First-principles data

## NaSi2As3O12(10-14) surface in R-3
band alignment in G0W0 (on r2SCAN's bands) results
G₀W₀ ionization energy (IE) of the lowest-energy facet: 10.04 eV
electron affinity χ at the G_0W_0 level: 2.96 eV